formula	space group	system	theory	remark	result
HfZn2Ga2	Cmcm	(110) surface, 7.6 Å film	optPBE-vdW	doubtful: it includes the strain energy of another functional's geometry	E_surf 1.40 J/m^2
(001)-oriented Pb₂SSe surface	P4/nmm, No. 129	12.3 Å thin film	PET-OMat-S (machine-learned potential)	-	E_surf 0.12 J/m^2
(110)-oriented B2 AlDy surface	-	5.0 Å thin film	BEEF-vdW	-	E_surf 0.75 J/m^2
Zn₃MgS₃Te	Pm, No. 6	neutral V_S (site 3 of 3), 32-atom cell, μ_i = μ_i(pure element)	r2SCAN+D4	-	formation enthalpy 4.18 eV